MgCd2S2Se [P3m1] by SevenNet-0 (machine-learned potential) => formation enthalpy -0.86 eV atom⁻¹